{"compound": "Gd3Sc3TeO12", "space_group": "R3", "method": "PBEsol", "K0 [GPa]": 152}
{"compound": "copper zinc germanium selenide", "space_group": "I-4", "system": "on the lattice of Cu2ZnSnSe4", "method": "r2SCAN", "⟨dNN⟩ [Å]": 2.456, "⟨d⟩ from the Ge site to its 4 NNs [Å]": 2.451}
{"compound": "HgCdSe2", "space_group": "Cm", "system": "on the lattice of HgCdS2", "method": "HSE06", "calculated smallest direct gap [eV]": 0.886}
{"compound": "TiAu4", "space_group": "I4/m", "system": "+2.4% biaxial strain in the (110) plane", "method": "mBEEF", "calculated bandgap energy [eV]": 0.0}
{"compound": "In4Ni4BiSb3", "space_group": "P-43m", "method": "SOGGA", "heat of formation [eV per atom]": -0.2}
{"compound": "Ba3Zn2", "space_group": "P-3m1", "method": "rSCAN", "N(E) within ~0.2 eV of EF [states/eV per atom]": 1.134}
{"compound": "PbBi2SnO6", "space_group": "R3", "method": "r2SCAN", "remark": "doubtful", "effective mass of electrons [m_e]": 0.87}
{"compound": "Pt3Cu2", "space_group": "P-3m1", "method": "SevenNet-l3i5 (machine-learned potential)", "lowest Γ-point phonon frequency excluding acoustic modes (imaginary reported as negative) [cm-1]": 44.64}
{"compound": "TaNbSi3C5", "space_group": "P3m1", "system": "at 4.5 GPa", "method": "r2SCAN", "V/N [Å³ per atom]": 12}
{"compound": "CaRh2TlSi", "space_group": "I4mm", "system": "at 5 GPa", "method": "HSE06", "calculated bandgap energy [eV]": 0.0}
{"compound": "WMo2Se2Te4", "space_group": "P3m1", "system": "+2% biaxial strain in the (0001) plane, other dimensions held", "method": "rVV10", "energy difference ΔE with respect to the unstrained lattice [meV/atom]": 9.667, "mean in-plane stress σ∥ (positive = tensile) [GPa]": 2.928}
{"compound": "Cd3Zn2Se4Te", "space_group": "Cm", "system": "at 2 GPa", "method": "r2SCAN", "V/N [Å³ per atom]": 26}